monoclinic gallium oxide, point defect Mo_Ga, on the 4i site with 4 O neighbours at a mean 1.85 Å by r2SCAN meta-GGA -> Mo–O nearest-neighbour bond length for charge +3 1.76 angstrom, Mo dopant offset from the lattice site at q = +3 0.02 angstrom, Mo–O nearest-neighbour bond length for charge +2 1.80 angstrom, Mo dopant offset from the lattice site at q = +2 0.27 angstrom, Mo–O nearest-neighbour bond length for charge +1 1.87 angstrom, Mo dopant offset from the lattice site at q = +1 0.32 angstrom
alpha-beryllium oxide, point defect Moᵢ by DD-RSH-CAM -> Mo–O nearest-neighbour bond length for charge +3 1.98 angstrom, Mo–O nearest-neighbour bond length for charge +2 2.03 angstrom, Mo–O nearest-neighbour bond length for charge +1 2.07 angstrom, Mo–Be nearest-neighbour bond length for charge 0 2.07 angstrom, Mo–Be nearest-neighbour bond length for charge -4 2.00 angstrom
WO₃ (tungsten trioxide) in P2₁/c, point defect Mo_W by DD-RSH-CAM -> Mo–O nearest-neighbour bond length for charge +2 1.71 angstrom, Mo dopant offset from the lattice site at q = +2 0.44 angstrom, Mo–O nearest-neighbour bond length for charge 0 1.70 angstrom, Mo dopant offset from the lattice site at q = 0 0.03 angstrom, Mo–O nearest-neighbour bond length for charge -1 1.69 angstrom, Mo dopant offset from the lattice site at q = -1 0.07 angstrom
normal spinel magnesium aluminate, point defect Moᵢ by r2SCAN meta-GGA (remark: this charge state isn't settled) -> Mo–O nearest-neighbour bond length for charge -1 1.94 angstrom, Mo–O nearest-neighbour bond length for charge -2 2.02 angstrom
C-type dysprosium oxide, point defect Mo_Dy, on the 8a site with 6 O neighbours at a mean 2.28 Å by DD-RSH-CAM -> Mo–O nearest-neighbour bond length for charge 0 2.16 angstrom, Mo dopant offset from the lattice site at q = 0 0.00 angstrom, Mo–O nearest-neighbour bond length for charge -1 2.16 angstrom, Mo dopant offset from the lattice site at q = -1 0.08 angstrom
ferroelectric orthorhombic hafnium oxide, point defect Mo_Hf by r2SCAN meta-GGA -> Mo–O nearest-neighbour bond length for charge 0 2.04 angstrom, Mo dopant offset from the lattice site at q = 0 0.05 angstrom, Mo–O nearest-neighbour bond length for charge -1 2.07 angstrom, Mo dopant offset from the lattice site at q = -1 0.23 angstrom, Mo–O nearest-neighbour bond length for charge -2 2.09 angstrom, Mo dopant offset from the lattice site at q = -2 0.45 angstrom
monoclinic zirconia in P2₁/c, point defect Moᵢ by DD-RSH-CAM -> Mo–O nearest-neighbour bond length for charge +6 1.80 angstrom, Mo–O nearest-neighbour bond length for charge +5 1.86 angstrom, Mo–O nearest-neighbour bond length for charge +4 1.97 angstrom, Mo–O nearest-neighbour bond length for charge +3 2.03 angstrom, Mo–O nearest-neighbour bond length for charge +2 2.06 angstrom, Mo–O nearest-neighbour bond length for charge +1 2.10 angstrom
cubic strontium titanate in Pm3̄m, point defect Mo_Ti by DD-RSH-CAM (remark: this charge state isn't settled) -> Mo–O nearest-neighbour bond length for charge -4 2.04 angstrom, Mo dopant offset from the lattice site at q = -4 0.01 angstrom